DFT results

Within optB88-vdW//rev-vdW-DF2, SiCl2N(CH3)2* → N(CH3)2* + SiCl2* on the Si-terminated HfSi(210) surface (b < c < a) (remark: not checked against measurements) is found to have a reaction energy relative to isolated adsorbed species, without coadsorbate interactions of 0.39 eV.

The reaction Cl* + H* → HCl(g) (recombinative desorption) at facing atoms of two dimer rows (Ge-Cl and Sn-H) on otherwise clean Ge(001)-2×1 (2.56 nm² cell) was studied in rev-vdW-DF2//r2SCAN+rVV10 (remark: not checked against measurements), where its reaction energy with products at infinite separation equals 0.97 eV, its surface reaction energy excluding product desorption equals 0.66 eV and its product desorption energy equals 0.31 eV.

the reaction SiICH3* → CH3* + SiI* on Mo/Si-terminated tetragonal MoSi2(110) was studied in RPBE//rev-vdW-DF2 (remark: not checked against measurements), where its reaction energy relative to isolated adsorbed species, without coadsorbate interactions equals 0.49 eV.

Within optB88-vdW//rev-vdW-DF2, the reaction SiH3Cl* → SiH2Cl* + H* on Si-terminated MnP-type RhSi(011) (axes b < a < c) precovered with 8.8 Cl per nm² (1.58 nm² of surface per periodic cell) (remark: not checked against measurements; the layer rearranges into a higher form than its reference, and a lower one may exist; an adsorbed state may be short-lived) is found to have a reaction energy relative to isolated adsorbed species, without coadsorbate interactions of -0.50 eV.

the reaction CHC(O)CHCC* + O* → CCCHC(C)O* + OH* on Rh(100) was studied in rev-vdW-DF2 (remark: not checked against measurements), where its reaction energy relative to isolated adsorbed species, without coadsorbate interactions equals -0.06 eV.

Within PBE0-D3(BJ) on r2SCAN+rVV10 geometries, the reaction Hf-O + CH3OH → Hf-OCH3 + H-O of one molecule with one Hf-O bond in amorphous HfSiO4 (at one 1.98 Å bond picked for a low transition state, with the attacked Hf bonded to 6 O, and the leaving O to 1 Si and 1 Hf at an angle of 142° to the bond) (remark: the same calculation in r2SCAN+rVV10 missed its lab check on reaction energies; a learned potential made the glass; other bonds change too; the search is unsure in glasses with a metal; the attacked bond doesn't fully break) is found to have a reaction energy ΔE referenced to the isolated molecule and the bare glass, negative if favorable of -1.07 eV.

the reaction MoO2(acac)2* → MoO(acac)2* + O* on Mo(111) (acac: acetylacetonate) was studied in rev-vdW-DF2 (remark: this method puts whole depositions too far uphill), where its reaction energy relative to isolated adsorbed species, without coadsorbate interactions equals -0.91 eV.

The reaction O-H* + Ga2Cl6 → O-Ga2Cl5* + HCl (first ligand exchange) on hydroxylated alpha-Al2O3 (0001) surface with 15.3 bridging OH groups per square nanometre (cell cross-section 1.37 nm² parallel to the surface) was studied in rev-vdW-DF2//r2SCAN+rVV10 (remark: not checked against measurements; other bonds change too), where its overall reaction energy, from separated reactants to separated products equals -0.88 eV, its E(adsorbed products) − E(separated reactants), before desorption equals -1.59 eV and its product desorption energy equals 0.71 eV.

Within rev-vdW-DF2//r2SCAN+rVV10, the reaction SiCl3* → SiCl2* + Cl* (further dissociation; following Si2Cl6 → SiCl3* + SiCl3*; the grafted Si is bonded to one O of the surface; SiCl3 = trichlorosilyl) on pristine wurtzite ZnO(10-10) (cell cross-section 1.34 nm² parallel to the surface) (remark: not checked against measurements) is found to have an energy of reaction of -0.71 eV.

Within RPBE//rev-vdW-DF2, the reaction Ni(tmeda)Cl2* → Ni(CH3N(CH2)CH2CH2N(CH3)CH3)Cl2* + H* on Al-terminated NiAl(100) (tmeda: tetramethylethylenediamine) (remark: this method puts whole depositions too far uphill; may be bound too weakly, as this method favours another spin) is found to have a reaction energy relative to isolated adsorbed species, without coadsorbate interactions of -0.69 eV.

AlCl3* + CuI* → AlCl3I* + Cu* over the Al/Cu-terminated (101) face of theta-CuAl2 was studied in r2SCAN+rVV10//rev-vdW-DF2 (remark: this method puts whole depositions too far uphill), where its reaction energy relative to isolated adsorbed species, without coadsorbate interactions equals 0.81 eV.

Within rev-vdW-DF2, SiH3Cl* dissociation to SiH2Cl* and H* on the Co/Si-terminated CoSi(100) surface at a preadsorbed PF3 coverage of 4.3 nm⁻² (1.17 nm² of surface per periodic cell) (remark: not checked against measurements; it may split as it lands) is found to have a reaction energy relative to isolated adsorbed species, without coadsorbate interactions of -0.02 eV.

Within optB88-vdW//rev-vdW-DF2, O-O bond scission in adsorbed O2 to give 2 O* on Ru(0001) precovered by 5.9 Cl nm⁻² (1.02 nm² of surface per periodic cell) (remark: not checked against measurements) is found to have a reaction energy relative to isolated adsorbed species, without coadsorbate interactions of -3.34 eV.

Within rev-vdW-DF2, the reaction Co(iPr-dad)2* → Co(CH3CH(CH3)NCHCNCH(CH3)CH3)(iPr-dad)* + H* on Co/Si-terminated CoSi2(110) (iPr-dad: 1,4-diisopropyl-1,4-diazabutadiene) (remark: this method puts whole depositions too far uphill) is found to have a reaction energy relative to isolated adsorbed species, without coadsorbate interactions of -2.03 eV.

Within r2SCAN+rVV10, the reaction O-H* + O-Ga(OH)2* → (O)2Ga(OH)* + H2O (condensation; following O-H* + GaMe3 → O-GaMe2* + CH4 and then O-GaMe2* + H2O → O-GaMe(OH)* + CH4 and then O-GaMe(OH)* + H2O → O-Ga(OH)2* + CH4; the grafted Ga is bonded to one O and one OH of the surface) on hydroxylated β-Ga2O3(010), with 5.8 terminal OH and 5.8 bridging OH per nm² (1.37 nm² cell) (remark: not checked against measurements; may be largely strain) is found to have a reaction energy with products at infinite separation of 1.77 eV, a surface reaction energy excluding product desorption of 0.41 eV and a product desorption energy of 1.36 eV.

Ti(CH3)2* + H* → Ti(CH3)* + CH4* on Si/Ti-terminated C54-type TiSi2(131) (a < b < c setting) was studied in optB88-vdW//rev-vdW-DF2 (remark: this method puts whole depositions too far uphill), where its reaction energy relative to isolated adsorbed species, without coadsorbate interactions equals 0.55 eV.